Calculated properties

* PtW (Amm2), substitutional Co on the Pt site (Co_Pt) (next to 4 Pt and 8 W), 1/18 substitution: DFT (PBEsol) substitution energy 0.8 eV
* PtBaGe (P213), (001) surface plane, 13.5 Å thick film: DFT (PBEsol) density of states within about 0.2 eV of the Fermi level 0.436 states/eV per atom
* CuAu5Mg4 (P4/mmm), substitutional Li on the Mg site (Li_Mg) (8-fold site), 1/16 substitution: rev-vdW-DF2 density of states within about 0.4 eV of the Fermi level 0.265 states/eV per atom
* MgScGa6 (P4/mmm), Pb substituting for Ga (site 1 of 2), 1 in 24: HSE06 hybrid DFT density of states within about 0.4 eV of the Fermi level 0.349 states/eV per atom
* Cu2GeS3 (Cmc21), (110) surface plane, 11.1 Å thick film: r2SCAN meta-GGA ionization energy 5.3 eV
* InAu2La3Mg3 (P31m): r²SCAN+SOC density of states within about 0.4 eV of the Fermi level 0.681 states/eV per atom
* AlGa2Fe6 (C2/m), (100) surface plane, 5.9 Å thick film: DFT (PBEsol) work function 4.0 eV
* CuAl2-type Fe2B: r2SCAN meta-GGA formation energy -0.2 eV per atom; vs experiment: formation enthalpy -71.13 kJ/mol (298 K)
* Ca2Pt3NiSi4 (P-4m2), neutral Ni-on-Si antisite (site 1 of 3), 30-atom cell, from the pure elements: DFT (PBEsol) formation energy 1.1 eV
* SnZrTe4 (Cmc21), 2D form, 2 monolayers: MS-B86bl ionization energy 4.4 eV
* AgBr, (110) film, about 14 Å thick, with Rb for the outermost Ag: DFT (PBEsol) mean distance to the nearest neighbour 2.842 Å, height between the outermost atoms 13.42 Å, distance from a replaced site to the nearest atom of the rest of the film 2.929 Å
* GaIrFeTi (F-43m), substitutional Pd on the Ir site (Pd_Ir), 1/8 substitution: r²SCAN+rVV10 (remark: doubtful: it includes the strain energy of another functional's geometry) substitution energy 1.0 eV
* 9R-RuBaO3 (R-3m), substitutional S on the O site (S_O) (site 2 of 2), 1/18 substitution: SevenNet-l3i5 (machine-learned potential) substitution energy 2.1 eV
* Al2InSb3 (Imm2), (010) surface plane, 20.0 Å thick film: TPSS ionization energy 4.7 eV
* La2Nb25C27 (Immm), close pair: r²SCAN+D3(BJ)-ATM+SOC (remark: doubtful: it includes the strain energy of another functional's geometry) interaction energy of the pair (negative for attraction) -0.862 eV
* NbTiSi (P-62m): DFT (PBEsol) volume 16 Å³ per atom